First-principles data

With ωB97M-V//ωB97X-D3(BJ), we obtain for the gas-phase dissociation SbH(tBu)2⁺ → SbH(tBu) + tBu⁺ (remark: not checked against measurements) a dissociation energy at 0 K of 1.11 eV.